With r²SCAN+rVV10, we obtain for a short-circuited TiN(111)/Hf0.5Zr0.5O2(001)/TiN(111) capacitor with a polar Pca2_1 film and Ti-terminated electrodes (8 cation planes thick, ordered alloy, rock-salt TiN strained to fit the film, abrupt single-domain model, polarization counted from cubic fluorite, polarized from bottom to top, with one added H atom between cation planes 2 and 3 from the bottom, one per 79 Å², neutral cell, planes counted from the interface that the polarization points away from) (remark: not checked against measurements; the defect may be spread over several sites; the film became distorted at an interface) a defect-induced band shift in cation layer 7 with respect to the Fermi level of -0.04 eV and a defect-induced band shift in cation layer 8 with respect to the Fermi level of 0.00 eV.